DFT results

crystal, symmetry, theory, result
Mg23PtY6, Fm-3m, r²SCAN, "electrons per atom (filled shells, Y 4d) 2.5; band centre from the Fermi level (filled shells, Y 4d) -1.41 eV; electrons per atom (filled shells, Pt 5d) 8.9; band centre from the Fermi level (filled shells, Pt 5d) -3.99 eV"
GaMg3Pt2Y3, P-62m, r²SCAN, "electrons per atom (filled shells, Ga 4p) 3.4; band centre from the Fermi level (filled shells, Ga 4p) -2.13 eV"